MoTaAs3 (#12), uniaxial [100] strain of -1% | DFT-PBE | longest Mo–X distance (X = first-shell neighbor): 2.628 Å | average lateral strain: 0.306 %